DFT results

B12SiC (space group R3m)
functional: rSCAN
remark: doubtful: it includes the strain energy of another functional's geometry
energy of mixing from B6C and B6Si in the R-3m structure: 1.330 meV/atom